Simulation summary

| Formula | Space group | System | Method | Remark | Result |
|---|---|---|---|---|---|
| Ge4SeS3 | P-1 | O on S's site, an ordered alloy, on the 2i site with 3 Ge neighbours at a mean 2.43 Å | r²SCAN+rVV10 with HSE06 band edges | a charge may not be stable; a further charge may be stable | highest thermodynamically stable charge state 0.00 e; q_min (lowest stable charge state) -2 e |
| MgAl2O4 spinel | Fd-3m | Bi on Al's site | r²SCAN with HSE06 band edges | - | highest thermodynamically stable charge state 2 e; q_min (lowest stable charge state) -3 e |
| luzonite Ga₀.₇₅Al₀.₂₅As | - | Ca replacing Ga (Ca_{Ga}), an ordered alloy | HSE06 | not checked against measurements | highest thermodynamically stable charge state 0.00 e; q_min (lowest stable charge state) -1 e |
| La on Mo's site in free-standing monolayer 2H-MoSe2 | - | - | HSE06 | a further charge may be stable | q_max (stable charge states) 0.00 e; q_min (stable charge states) -2 e |
| ScAl7N8 | Cm | interstitial Si, an ordered alloy | DD-RSH-CAM | a lower state may be missing; the guest may have taken a host atom's site; this method missed its lab check | highest thermodynamically stable charge state 4 e |
| ordered Ga₀.₂₅Al₀.₇₅P | #215 | Au replacing Ga (Au_{Ga}), an ordered alloy | DD-RSH-CAM | - | highest thermodynamically stable charge state 1 e; q_min (lowest stable charge state) -2 e |
| fluorite calcium difluoride | - | Ba replacing Ca (Ba_{Ca}) | r²SCAN with HSE06 band edges | - | highest thermodynamically stable charge state 0.00 e; q_min (lowest stable charge state) -1 e |
| rutile MgF2 | P42/mnm | Er on Mg's site | HSE06 | a lower state may be missing; a further charge may be stable; this method missed its lab check | highest thermodynamically stable charge state 1 e |
| ordered Mg₀.₂₅Zn₀.₇₅Se | #215 | H replacing Se (H_{Se}), an ordered alloy | r²SCAN with HSE06 band edges | this method missed its lab check | highest thermodynamically stable charge state 1 e; q_min (lowest stable charge state) -1 e |
| ordered Ga₀.₅Al₀.₅Sb | #115 | P interstitial (Pᵢ), an ordered alloy | HSE06 | a lower state may be missing; a further charge may be stable; this method missed its lab check | highest thermodynamically stable charge state 1 e; q_min (lowest stable charge state) -1 e |
| diamond cubic elemental silicon | - | substitutional Pd dopant (Pd_{Si}) | DD-RSH-CAM | - | highest thermodynamically stable charge state 1 e |
| zircon (ZrSiO₄) | - | Rh replacing Zr (Rh_{Zr}) | DD-RSH-CAM | a further charge may be stable | highest thermodynamically stable charge state 3 e |
| ordered Mg₀.₅Zn₀.₅Se | #115 | Pb replacing Zn (Pb_{Zn}), an ordered alloy | r²SCAN+rVV10 with HSE06 band edges | a further charge may be stable | highest thermodynamically stable charge state 2 e; q_min (lowest stable charge state) 0.00 e |
| ordered Ga₀.₈₇₅Al₀.₁₂₅As | #216 | C replacing Al (C_{Al}), an ordered alloy | r²SCAN with HSE06 band edges | this method missed its lab check | highest thermodynamically stable charge state 1 e; q_min (lowest stable charge state) -1 e |
| ordered In₀.₂₅Al₀.₇₅P | #215 | Hf replacing In (Hf_{In}), an ordered alloy | HSE06 | a further charge may be stable; this method missed its lab check | highest thermodynamically stable charge state 1 e; q_min (lowest stable charge state) 0.00 e |
| orthorhombic Sb2Se3 | Pnma | Mg on Sb's site, on the 4c site with 6 Se neighbours at a mean 2.95 Å | HSE06 | not checked against measurements | highest thermodynamically stable charge state 1 e; q_min (lowest stable charge state) -1 e |
| ordered Mg₀.₇₅Cd₀.₂₅Te | #215 | Pd replacing Cd (Pd_{Cd}), an ordered alloy | r²SCAN+rVV10 with HSE06 band edges | - | highest thermodynamically stable charge state 1 e; q_min (lowest stable charge state) -2 e |
| HfSiO₄ (hafnium(IV) silicate) | #141 | Au replacing Si (Au_{Si}) | r²SCAN with HSE06 band edges | - | highest thermodynamically stable charge state 1 e; q_min (lowest stable charge state) -3 e |
| Al₇BN₈ | #8 | Ag replacing B (Ag_{B}), an ordered alloy | HSE06 | - | highest thermodynamically stable charge state 1 e; q_min (lowest stable charge state) -2 e |
| ordered In₀.₁₂₅Al₀.₈₇₅N | #8 | Se replacing N (Se_{N}), an ordered alloy, on the 2a site with 4 Al neighbours at a mean 1.94 Å | DD-RSH-CAM | a further charge may be stable; this method missed its lab check | highest thermodynamically stable charge state 1 e; q_min (lowest stable charge state) 0.00 e |
| ordered In₀.₅Al₀.₅P | #115 | C replacing Al (C_{Al}) | DD-RSH-CAM | this method missed its lab check | highest thermodynamically stable charge state 1 e; q_min (lowest stable charge state) -1 e |
| As₂Se₃ (diarsenic triselenide) | #12 | Al interstitial (Alᵢ) | DD-RSH-CAM | a charge may not be stable; a lower state may be missing; this method missed its lab check | highest thermodynamically stable charge state 3 e |
| galena (PbS) | Fm-3m | Ge on S's site | DD-RSH-CAM | a further charge may be stable; this method missed its lab check | highest thermodynamically stable charge state 0.00 e |
| α-germanium(II) selenide | - | Sc replacing Ge (Sc_{Ge}) | DD-RSH-CAM | this method missed its lab check | highest thermodynamically stable charge state 1 e |